First-principles data

When the reaction Ir(EtCp)(chd)* + O* → Ir(cyclo[CH2CHCHCHCHCH])(EtCp)* + OH* on Ir(211) precovered with 7.7 O per nm² (1.82 nm² cell, chd: 1,3-cyclohexadiene) is calculated with RPBE//rev-vdW-DF2 (remark: an adsorbate's ring lies on the surface, and has nearly left its metal), the energy barrier measured from the isolated adsorbed reactants is 0.70 eV.